DFT results

When SrBiBS4 in C2/m (-2.4% biaxial strain in the (100) plane) is calculated with DD-r²SCANH, the theoretical smallest direct gap is 2.908 eV.
We ran MACE-MPA-0 (machine-learned potential) on tetragonal MgAg2SnSe4 in I-42m, no. 121 and found that its energy of formation is -0.50 eV per atom.
When trigonal Cs6OTe2 in P-3m1, no. 164 is calculated with r2SCAN, the density is 4.579 g/cm³, the mean distance to the nearest neighbour is 3.100 Å, the lattice constant a is 8.226 Å, the lattice constant c is 6.614 Å and the mean distance from the Te site to its 12 nearest neighbours is 4.077 Å.
When SrAuPtSi2 in I-4m2 is calculated with HSE12s+SOC, the theoretical band gap is 0.00 eV.